diamond-cubic Ge, Rh_{Ge} center, using measured cell parameters, net charge -1
functional: DFT (r2SCAN)
average Bader charge of 2 Ge atoms 4.2 Å from the defect center: -0.01 e